| compound | system | functional | remark | result |
|---|---|---|---|---|
| cyclo[C(CHC)CHCHCHCH]_ad → CHCHCHC(CH)CHC_ad on the (111) surface of Rh | - | rev-vdW-DF2 | - | C-C distance in the transition state (breaking bond) 1.99 Å; magnitude of the transition state's imaginary frequency (rigid slab) 476 cm-1; net Bader charge on the adsorbate in the transition state -0.65 e; zero-point correction to the forward barrier -0.08 eV |
| scission of surface-bound CCCC into surface-bound CCC and a carbon adatom on Mo(321) | - | rev-vdW-DF2 | the saddle has no imaginary mode on a rigid slab | C-C distance in the transition state (breaking bond) 2.69 Å; net Bader charge on the adsorbate in the transition state -2.84 e; zero-point correction to the forward barrier -0.01 eV |
| decomposition of adsorbed C2H5 to adsorbed CH3 and adsorbed CH2 on Co/Si-terminated CoSi(100) | - | rev-vdW-DF2 | - | C-C distance in the transition state (breaking bond) 2.02 Å; magnitude of the transition state's imaginary frequency (rigid slab) 522 cm-1; net Bader charge on the adsorbate in the transition state -0.74 e; zero-point correction to the forward barrier -0.05 eV |
| fragmentation of adsorbed CHCHC into CHC and CH adspecies on Si-terminated Mo3Si(110) | - | rev-vdW-DF2 | - | C-C distance in the transition state (breaking bond) 2.08 Å; magnitude of the transition state's imaginary frequency (rigid slab) 297 cm-1; net Bader charge on the adsorbate in the transition state -2.32 e; zero-point correction to the forward barrier -0.13 eV |
| the reaction cyclo[CCCCHCH]* → CCHCHCC* on Al-terminated RuAl(100) | - | rev-vdW-DF2 | - | C-C distance in the transition state (breaking bond) 2.24 Å; magnitude of the transition state's imaginary frequency (rigid slab) 251 cm-1; net Bader charge on the adsorbate in the transition state -3.04 e; zero-point correction to the forward barrier -0.10 eV |
| the reaction tmm* → CH2CCH2* + CH2* on Cu(111) | tmm: trimethylenemethane | rev-vdW-DF2 | the saddle has no imaginary mode on a rigid slab | C-C distance in the transition state (breaking bond) 2.56 Å; net Bader charge on the adsorbate in the transition state -0.79 e; zero-point correction to the forward barrier -0.15 eV |
| elementary step CH2C(C)CCHCHC(C)CCHO* + * → CCHCHC(C)CCHO* + CH2CC* on Ru(0001) | - | rev-vdW-DF2 | - | C-C distance in the transition state (breaking bond) 1.93 Å; magnitude of the transition state's imaginary frequency (rigid slab) 330 cm-1; net Bader charge on the adsorbate in the transition state -1.99 e; zero-point correction to the forward barrier -0.09 eV |
| bond scission in adsorbed C2H2 to give 2 CH* on Ir(111) | - | rev-vdW-DF2 | - | C-C distance in the transition state (breaking bond) 2.33 Å; magnitude of the transition state's imaginary frequency (rigid slab) 195 cm-1; net Bader charge on the adsorbate in the transition state -0.50 e; zero-point correction to the forward barrier -0.06 eV |
| fragmentation of adsorbed CHCC into CH and C2 adspecies on Si-terminated NiSi2(111) | - | rev-vdW-DF2 | the surface itself rearranges; a much lower path may exist | C-C distance in the transition state (breaking bond) 2.24 Å; magnitude of the transition state's imaginary frequency (rigid slab) 380 cm-1; net Bader charge on the adsorbate in the transition state -2.91 e; zero-point correction to the forward barrier -0.07 eV |
| reaction cyclo[C(CCH2)CHCHCHCH]* → cyclo[C(C)CHCHCHCH]* + CH2* on Ni-terminated δ-Ni2Si(100) (axes b < a < c) | - | rev-vdW-DF2 | - | C-C distance in the transition state (breaking bond) 2.07 Å; magnitude of the transition state's imaginary frequency (rigid slab) 308 cm-1; net Bader charge on the adsorbate in the transition state -1.33 e; zero-point correction to the forward barrier -0.05 eV |
| the reaction ring-C6* → chain-C6* on Si-terminated tetragonal WSi2(112) | chain-C6: a chain of bare carbon atoms, ring-C6: a ring of bare carbon atoms | rev-vdW-DF2 | - | C-C distance in the transition state (breaking bond) 2.07 Å; magnitude of the transition state's imaginary frequency (rigid slab) 484 cm-1; net Bader charge on the adsorbate in the transition state -3.69 e; zero-point correction to the forward barrier -0.09 eV |
| the reaction CH2CH* → CH2* + CH* on Al-terminated Al3Ti(110) | - | rev-vdW-DF2 | - | C-C distance in the transition state (breaking bond) 2.15 Å; magnitude of the transition state's imaginary frequency (rigid slab) 375 cm-1; net Bader charge on the adsorbate in the transition state -2.73 e; zero-point correction to the forward barrier -0.10 eV |
| reaction chain-C6* → CCCCC* + C* on Al/Rh-terminated RhAl(110) | chain-C6: a chain of bare carbon atoms | rev-vdW-DF2 | - | C-C distance in the transition state (breaking bond) 2.18 Å; magnitude of the transition state's imaginary frequency (rigid slab) 316 cm-1; net Bader charge on the adsorbate in the transition state -2.60 e; zero-point correction to the forward barrier -0.06 eV |
| decomposition of adsorbed CH2CH to adsorbed CH2 and adsorbed CH on Al/Co-terminated CoAl(110) | - | rev-vdW-DF2 | - | C-C distance in the transition state (breaking bond) 2.08 Å; magnitude of the transition state's imaginary frequency (rigid slab) 319 cm-1; net Bader charge on the adsorbate in the transition state -1.44 e; zero-point correction to the forward barrier -0.09 eV |
| fragmentation of adsorbed CHCC into CH and C2 adspecies on Al-terminated Al3Ta(110) | - | rev-vdW-DF2 | - | C-C distance in the transition state (breaking bond) 1.85 Å; magnitude of the transition state's imaginary frequency (rigid slab) 380 cm-1; net Bader charge on the adsorbate in the transition state -3.39 e; zero-point correction to the forward barrier -0.09 eV |
| reaction chain-C6* → CCCC* + C2* on Si-terminated tetragonal MoSi2(112) | chain-C6: a chain of bare carbon atoms | rev-vdW-DF2 | - | C-C distance in the transition state (breaking bond) 2.35 Å; magnitude of the transition state's imaginary frequency (rigid slab) 364 cm-1; net Bader charge on the adsorbate in the transition state -5.42 e; zero-point correction to the forward barrier -0.10 eV |